First-principles data

Task: estimate the PBEsol+SOC result for orthorhombic SrLaFe (space group Cmcm).
Answer: net spin moment 0.29 μB/atom

Task: estimate the r2SCAN+D3(BJ) result for rhombohedral In2SSe2 (space group R-3m) (remark: without LO-TO splitting).
Answer: highest Γ-point phonon frequency 236 cm-1